Ni3VSe2S2 (space group Cmm2) by HSE06 => computed E_g (direct) 1.37 eV
EuIn2Se2S2 (space group Cccm, #66) by r2SCAN+rVV10 => electron effective mass along [100] 0.20 m_0, electron mass parallel to the c-axis 0.56 m_0, m_e* along b 0.84 m_0